Simulation summary

HSE06 run on MgO, Mg-site Re (ReMg) (remark: spin-orbit coupling matters here, and is left out; less sure for a partly filled d or f shell; the host's gap may be too narrow) finished: transition level above valence band (0/-1) = 5.52 eV, transition level below conduction band (0/-1) = 1.02 eV
HSE06 run on beta-Si3N4 (space group P63/m), Bi on Si's site, in its lowest form at each charge (remark: not checked against measurements) finished: transition level above valence band (-1/-2) = 4.85 eV, pressure coefficient of the transition level's height above the valence band (-1/-2) = 6 meV/GPa, pressure coefficient of the transition level's depth below the conduction band (-1/-2) = 8 meV/GPa
r²SCAN+rVV10 with HSE06 band edges run on AlSb, B at an interstitial site (B_i) (remark: a lower state may be missing; spin-orbit coupling matters here, and is left out; a charge may not be stable) finished: transition level above valence band (0/-1) = 1.01 eV, transition level below conduction band (0/-1) = 0.75 eV
HSE06 run on Ta substituting for Hf in free-standing monolayer 1T-HfSe2 (remark: such values missed their lab check) finished: transition level above valence band (+1/0) = 0.77 eV, transition level below conduction band (+1/0) = 0.59 eV, transition level relative to the vacuum level (+1/0) = -5.37 eV, transition level above valence band (0/-1) = 1.24 eV, transition level below conduction band (0/-1) = 0.12 eV, transition level relative to the vacuum level (0/-1) = -4.90 eV
HSE06 on r²SCAN geometries run on interstitial Sb in amorphous Si3N4, averaged over the lowest-energy site in each cell (remark: not checked against measurements; a learned potential made the glass; the guest binds to a flaw of the glass in some cells) finished: transition level above valence band (+3/+1) = 1.50 eV, transition level above valence band (+1/0) = 2.32 eV, transition level above valence band (0/-1) = 2.51 eV
DD-r²SCAN run on Ge, H-C pair (H_i–C_Ge), total magnetic moment 1 μB for q = 0 and 0 μB for q = -1, metastable configuration at q = 0 (remark: it has rearranged away from the named sites) finished: transition level above valence band (0/-1) = 0.10 eV, transition level below conduction band (0/-1) = 0.60 eV
HSE06 on r²SCAN geometries run on interstitial Mg impurity in hydrogenated silicon carbonitride dielectric (amorphous SiCN:H, [H] = 39 at.%), averaged over the lowest-energy site in each cell (remark: not checked against measurements; the glass is a bond-switching model) finished: transition level above valence band (+2/0) = 1.77 eV
HSE06 run on ZrHfO4 (space group P-1), Zr-site Zn (ZnZr), chemically ordered alloy (remark: the host's gap may be too narrow) finished: transition level above valence band (0/-2) = 1.38 eV, transition level below conduction band (0/-2) = 4.07 eV
HSE06 on r²SCAN geometries run on ordinary-density a-SiO2 from a bond-switching model, with one extra Zn atom, averaged over the lowest-energy site in each cell (remark: not checked against measurements; the glass is a bond-switching model) finished: transition level above valence band (+2/0) = 3.24 eV
DD-r²SCAN run on GaN, Rh at an interstitial site (Rh_i), lowest-energy configuration for each charge state (remark: not checked against measurements) finished: transition level above valence band (0/-1) = 2.85 eV, pressure coefficient of the transition level's height above the valence band (0/-1) = 10 meV/GPa, pressure coefficient of the transition level's depth below the conduction band (0/-1) = 27 meV/GPa
r2SCAN run on polar orthorhombic HfO2 (space group Pca2_1), vacancy-F pair (VO–FO), lowest-energy configuration for each charge state (remark: not checked against measurements) finished: transition level above valence band (0/-1) = 4.47 eV, pressure coefficient of the transition level's height above the valence band (0/-1) = 11 meV/GPa, pressure coefficient of the transition level's depth below the conduction band (0/-1) = 0 meV/GPa
DD-r²SCAN run on Si, vacancy-C pair (VSi–CSi), spin-polarized, total moment 0 μB at charge state 0 and 1 μB at charge state -1 (remark: the spin is unsure; may be a broken-symmetry spin state) finished: transition level above valence band (0/-1) = 0.62 eV, transition level below conduction band (0/-1) = 0.53 eV